DFT results

compound; system; method; remark; Δ(V_vac,top − V_vac,bottom) [mV]; half the magnitude of the change in 2D out-of-plane polarization on switching [pC/m]
parallel bilayer of boron phosphide on MoS2 sliding from AbA Bc to AbA Ca stacking; anion positions in capital letters, lowest plane first, strained to remove the lattice mismatch; HSE06-D3(BJ) on r2SCAN+rVV10 geometries; "not checked against measurements; only one of the two stackings is stable, so it can't switch"; -35.4; 0.157
an antiparallel bilayer of SnS2 sliding from AbC AcB to AbC BaC stacking; at -4% biaxial strain, sites lettered from the bottom, anions in capitals; HSE06-D3(BJ) on r2SCAN+rVV10 geometries; not checked against measurements; 4.9; 0.022
bilayer of GaSe-type In2SSe (Se-In-In-S from the bottom) on InSe sliding from AbbA BaaB to AbbA CbbC stacking; anion positions in capital letters, lowest plane first, strained to remove the lattice mismatch; HSE06-D3(BJ) on r2SCAN+rVV10 geometries; not checked against measurements; 0.1; 0.000
a bilayer of α-In2Se3 (fourfold side up) on α-In2Se3 (fourfold side down) sliding from AbBcA BaCcB to AbBcA CbAaC stacking; under a vertical pressure of 8 GPa, sites lettered from the bottom, anions in capitals; LDA; "not checked against measurements; rough, as the gap is nearly or fully closed; a layer's own planes slip at some shifts, so it may keep its form only by symmetry; the stacking is a saddle in r2SCAN+rVV10 once the layers' own planes may shear"; -173.7; 0.769